Computed values

Within harmonic transition-state theory on optB88-vdW//rev-vdW-DF2, MoO2Br2* → MoOBr2* + O* on Mo(110) precovered with 6.2 O/nm² (1.12 nm² surface supercell) (remark: the same calculation in rev-vdW-DF2 missed its lab check on clean surfaces' barriers; the layer rearranges into a higher form than its reference, and a lower one may exist; may be too fast, as any rise to the separated fragments isn't counted) is found to have a log10 of the reaction probability per collision from the gas (300 °C, if the layer doesn't block it) of 0.0.